r²SCANh predicts that SrCaZrTiO6 (space group I-4) (remark: doubtful: it includes the strain energy of another functional's geometry) has a mixing energy relative to Sr2ZrTiO6 and Ca2ZrTiO6 in the I4/m structure of 3.257 meV atom⁻¹.